Computed values

| Formula | Space group | Case | Method | Remark | Result |
|---|---|---|---|---|---|
| hexagonal ordered InGa0.5Al0.5O3 | P-6m2, #187 | under 2 GPa | SevenNet-l3i5 (machine-learned potential) | - | lowest optical phonon frequency at Γ (imaginary shown as negative) 86.25 cm⁻¹ |
| rhombohedral ordered PbHf0.5Zr0.5O3 | R3m, #160 | +0.5% [11-20] uniaxial strain | PBEsol | - | theoretical bandgap 2.94 eV |
| Cd4ZnTe5 | Cm | -1.5% biaxial strain in the (001) plane | MACE-MPA-0 (machine-learned potential) | - | V/N 34.8 A^3/atom |
| ScHf4N5 | I4/m | - | PBEsol | - | V/N 11.3 A^3/atom |
| tetragonal Re2HgGa intermetallic | P4/mmm, #123 | - | PBE | doubtful: it includes the strain energy of another functional's geometry | ΔH_f 0.72 eV per atom |
| InGaP2 | P3m1 | +3% uniaxial strain along [11-20] | PET-OMat-S (machine-learned potential) | - | V/N 24.0 A^3/atom |
| orthorhombic Mg2CdWO6 (magnesium cadmium tungsten oxide) | Imm2, #44 | - | PBEsol | - | electron effective mass 0.53 mₑ |
| rhombohedral ordered Ge0.75Sn0.25 | R3m, #160 | - | SevenNet-0 (machine-learned potential) | - | V/N 26.9 A^3/atom |
| Ga5P2Bi3 | Imm2 | - | PET-OMAD-S (machine-learned potential) | - | V/N 26.3 A^3/atom |
| HfNF | F-43m | -3.6% uniaxial strain along [111], other dimensions held | LDA | - | E(ε) − E(0) 16.39 meV per atom; tension-positive uniaxial stress -13.34 GPa |
| triclinic Cu2ZnSnS3Se | P1, #1 | P1-ordered, unlike-pair fraction 42% | SevenNet-l3i5+D3(BJ) (machine-learned potential) | - | energy measured from that of the P1 ordering with an unlike-pair fraction of 50% 0.883 meV per atom |
| tetragonal ordered MgGe0.5Si0.5N2 | I-4, #82 | under 2.5 GPa | PBEsol | - | total (electronic + ionic) dielectric constant 8.9 |
| trigonal VSnS4 (vanadium tin sulfide) | P3m1, #156 | - | PBE+D3(BJ) | - | total magnetic moment per atom 0.17 μ_B/atom |
| rhombohedral LiBiTi2O6 (lithium bismuth titanium oxide) | R3, #146 | biaxially strained by +2% in the (0001) plane | r2SCAN | - | E(ε) − E(0) 7.779 meV per atom; mean biaxial stress (tension positive) 5.300 GPa |
| orthorhombic CuCdSn2O4 (copper cadmium tin oxide) | Amm2, #38 | - | PBE | doubtful | total magnetic moment per atom 0.12 μ_B/atom |
| In8TeS3Se4 | P3m1 | - | PBE+D3(BJ) | without LO-TO splitting | highest-frequency Γ mode without LO–TO splitting 264 cm⁻¹ |